Computed values

compound & symmetry & system & method & remark & result & lab value \\
\hline
AlMo & #63 & - & r2SCAN+SOC & - & volume 15.1 Å³/atom & - \\
C$_3$TiVW & #156 & (10$\bar{1}$0) in-plane biaxial strain of +1% & PBEsol+SOC & - & density of states within about 0.2 eV of the Fermi level 0.494 states/eV per atom & - \\
TaMo5 & P2/m & +2% uniaxial strain along [100] & LDA (VWN) & - & calculated band gap 0.00 eV & - \\
Ge$_3$Hf$_3$N$_8$ & #166 & (11$\bar{2}$0) in-plane biaxial strain of -1.5% & DFT (PBEsol) & - & static dielectric constant 25.1 & - \\
Be2F3I & Cm & - & DD-RSH-CAM & - & calculated band gap 8.46 eV & - \\
ordered ZnS$_{0.5}$Se$_{0.5}$ & #160 & - & r2SCAN meta-GGA & - & volume 21.1 Å³/atom & - \\
SnGeSTe & R3m & +2.4% biaxial strain in the (0001) plane, other dimensions held & DFT-LDA & - & calculated band gap 0.29 eV & - \\
BiCsS$_2$ & #160 & - & DFT (PBEsol) & - & electron effective mass 0.22 m_e & - \\
TeOCl2 & Pca21 & - & SevenNet-0+D3(BJ) (machine-learned potential) & - & volume 22.6 Å³/atom & - \\
AlBiF$_6$ & #148 & - & DFT (PBEsol) & - & lowest optical phonon at the zone centre (negative if imaginary) 101.6 cm⁻¹; mean electronic relative permittivity 2.453; long-wavelength refractive index (mean over directions) 1.566; birefringence (extraordinary less ordinary index) 0.007 & - \\
Al$_2$Co$_3$Ge$_2$ & #71 & (100)-plane biaxial strain: +1%, cell clamped out of plane & SOGGA & - & calculated band gap 0.00 eV & - \\
SeTe$_5$Zn$_6$ & #146 & - & r2SCAN+D3(BJ) & doubtful: it includes the strain energy of another functional's geometry & formation energy -0.56 eV/atom & - \\
ordered W$_{0.5}$Mo$_{0.5}$ & #131 & - & DFT-LDA & - & calculated band gap 0.00 eV & - \\
In$_2$Pt$_3$Zr$_2$ & #166 & - & SevenNet-l3i5 (machine-learned potential) & without LO-TO splitting & highest zone-center phonon 172 cm-1 & - \\
Ir$_2$Mg$_6$Rh & #164 & - & HSE06 hybrid DFT & - & volume 16.3 Å³/atom & - \\
Ti2S3Se & P-3m1 & - & r2SCAN meta-GGA & - & density of states within about 0.4 eV of the Fermi level 0.193 states/eV per atom & - \\
Ga$_4$HfSb$_4$Sc$_3$ & #107 & - & DFT (PBEsol) & - & density of states within about 0.4 eV of the Fermi level 0.439 states/eV per atom; shear modulus (Hill average) 28.97 GPa; Young's modulus (Hill average) 76.92 GPa; elastic constant C11 174.9 GPa; elastic constant C12 29.58 GPa; elastic constant C13 35.00 GPa & - \\
HfO$_2$ (hafnium dioxide) & #137 & (100) in-plane biaxial strain of +2.4% & r2SCAN meta-GGA & - & lattice constant c 5.327 Å; density 10.21 g/cm³; mean distance to the nearest neighbour 2.048 Å; shortest distance from O to its first shell of neighbours 2.035 Å; longest distance from O to its first shell of neighbours 2.074 Å; strain normal to the (100) plane -1.877 % & unstrained HfO2 (phase not stated): density 10 g/cm³ \\
FePb & #191 & - & MACE-MPA-0 (machine-learned potential) & - & volume 20.3 Å³/atom & - \\
CuFePd$_2$ & #123 & under uniaxial strain of -1.5% in the [001] direction & HSE06 hybrid DFT & doubtful: the cells may be in different spin or electronic states, so their differences needn't come from the stated change & magnetic moment 0.98 μB/atom & - \\
CdGeRb$_2$Se$_4$ & #121 & lattice fixed to that of K$_2$CdGeSe$_4$ & HSE06 hybrid DFT & - & calculated band gap 2.67 eV & - \\
CaF$_2$MgS & #99 & - & mTASK & doubtful & hole mass (harmonic mean over directions) 0.992 m_e & - \\
BaLa2Hg3 & P4/mmm & - & r2SCAN+D3(BJ) & - & density of states within about 0.2 eV of the Fermi level 0.931 states/eV per atom & - \\
B$_2$Ni & #194 & - & r2SCAN+SOC & - & calculated band gap 0.00 eV & - \\
ZrAuGe2 & P4/nmm & - & HSE06 hybrid DFT & without LO-TO splitting & highest zone-center phonon 218 cm-1 & - \\
SnTe$_4$Zr & #156 & - & vdW-DF3-opt1 & - & formation energy -0.48 eV/atom & - \\
Cu$_2$Pd$_5$Pt & #139 & - & r2SCAN meta-GGA & - & volume 14.2 Å³/atom & - \\
Y2SSe2 & Immm & -1.5% biaxial strain in the (100) plane & r2SCAN meta-GGA & - & lattice constant a 4.009 Å; lattice constant b 5.586 Å; lattice constant c 12.16 Å; density 4.486 g/cm³; mean distance to the nearest neighbour 2.779 Å; shortest distance from Y to its first shell of neighbours 2.761 Å & - \\
TiPtCuZn & I-4m2 & - & mBEEF & - & density of states within about 0.2 eV of the Fermi level 0.684 states/eV per atom; mean Fermi velocity 3.508 10⁵ m/s & - \\
Li$_3$SSbSe$_3$ & #8 & - & GW (G0W0@HSE06) & - & calculated band gap 3.53 eV & - \\
Ba$_2$NaOSb & #123 & - & r2SCAN meta-GGA & - & calculated smallest direct gap 0.196 eV & - \\
ScAgAu & I4mm & - & DFT (PBEsol) & - & elastic constant C13 86.23 GPa; elastic constant C33 219.8 GPa; elastic constant C44 59.51 GPa; Poisson's ratio (Hill average) 0.324 & - \\